Computed values

formula	case	theory	remark	core-level O 1s binding energy (from the vacuum level, calibrated to one measured line) [eV]
α-cristobalite SiO2(101) with 4.9 Si-H per nm²	surface O atom (bonded to 2 Si; 1.5 Å below the surface's top heavy atom; one of 4 alike)	PBEsol ΔSCF on r²SCAN+rVV10 geometries	its lab check passed, but had no case like this	537.71